Simulation summary

Formula; Case; Theory; Remark; Quadrupole coupling eQVzz/h of ¹¹⁵In [MHz]; Net spin on the atom (in its Voronoi cell) [electrons]
bixbyite indium sesquioxide; nitrogen–titanium complex (N_{O}–Ti_{In}), charge +1, spin 1/2, on the In site with 6 O at a mean 2.19 Å, about C1 symmetry, nucleus: In with 6 O at 2.11 to 2.27 Å, 4.18 Å from the atom with the most spin; r²SCAN on HSE06 geometries; this charge is never the stable one; 133; 0.000